- a free-standing (010) film of 6 cation layers cut from polar orthorhombic (Pca21) Hf0.5Zr0.5O2, polar axis c, Hf and Zr in alternate planes, 2×1 cell, bare, doped with 1 Sr for Hf and 1 O vacancy per 53 Å² cell, dopants in the second cation layer: LDA on r2SCAN+rVV10 geometries (remark: not checked against measurements) energy of solution of rock-salt SrO with formation of monoclinic HfO₂ 0.146 eV per Sr, change in vacuum-level offset upon doping (face nearer the dopants minus far face) -0.70 eV
- free-standing La₂O₃ (0001) thin film of 6 cation layers (hexagonal, P-3m1), Miller indices for a 3.9 × 3.9 × 6.1 Å cell, 2×2 supercell, unpassivated, 2 Sr_La + 1 V_O per 53 Å² cell, dopants in the subsurface cation layer: LDA on r2SCAN+rVV10 geometries (remark: not checked against measurements) solution energy (taking up rock-salt SrO and giving off hexagonal La2O3) 0.669 eV per Sr, change in vacuum-level offset upon doping (face nearer the dopants minus far face) 0.17 eV